Simulation summary

PET-OMat-S (machine-learned potential) gives Mn3CoPd2 (P4/mmm) an atomic volume of 14.0 Å³/atom. MACE-MPA-0 (machine-learned potential) predicts that Nb8Rh (I4/mmm) has an atomic volume of 17.7 Å³/atom. DFT (r2SCAN) gives Ge₂SnSiO₈ (Pmmm) (+2% uniaxial deformation along [001]) an atomic volume of 9.8 Å³/atom. DFT (r2SCAN) predicts that Sr₂Ca₂SbBiSe (I4mm) has an atomic volume of 35.5 Å³/atom.